Simulation summary

HSE06 run on tetragonal ordered Zr₀.₅Hf₀.₅Se₂ [P4̄m2, #115], under 0.5 GPa finished: computed energy gap = 0.9 eV